formula, case, theory, remark, direction-independent on-site spring constant k of germanium [eV/Å²]
sphalerite ZnSe, "Ge substitutional on Zn, charge state q = 0", HSE06 hybrid DFT, "from a small supercell, whose images affect the defect strongly", 6.5